DFT results

crystal	system	method	remark	result
fluorinated (001) surface of monoclinic HfO$_{2}$, 7.6 bridging F per nm², with 5.7 O per nm² subsequently replaced by 2 F each	recoil ejection of F from the surface, kick along the outward normal to the F atom, which has 3 F-Hf bonds to the surface and lies 2.37 Å below the highest atom, 1.06 nm² cell at 0 K, one trajectory after a recoil of 16.62 eV	r2SCAN molecular dynamics	-	F$_{restoring}$ on F at t = 4.18 fs 2.71 eV/Å; F$_{restoring}$ on F at t = 8.55 fs 7.42 eV/Å; F$_{restoring}$ on F at t = 12.65 fs 9.57 eV/Å; F$_{restoring}$ on F at t = 18.45 fs 4.60 eV/Å; F$_{restoring}$ on F at t = 25.92 fs 2.59 eV/Å; F$_{restoring}$ on F at t = 34.25 fs 1.95 eV/Å
initially bare amorphous InGaZnO4, then modified (added HF: 1.7 per nm²)	recoil ejection of F from the surface, kick along the outward normal to the F atom, which has 1 F-Ga bond to the surface and lies 0.36 Å below the highest atom, 1.16 nm² cell at 0 K, one trajectory after a recoil of 6.48 eV	r2SCAN molecular dynamics	a learned potential made the glass	F$_{restoring}$ on F at t = 6.85 fs 3.09 eV/Å; F$_{restoring}$ on F at t = 14.69 fs 2.66 eV/Å; F$_{restoring}$ on F at t = 23.61 fs 2.00 eV/Å; F$_{restoring}$ on F at t = 34.11 fs 1.11 eV/Å; F$_{restoring}$ on F at t = 46.11 fs 0.66 eV/Å; F$_{restoring}$ on F at t = 59.61 fs 0.37 eV/Å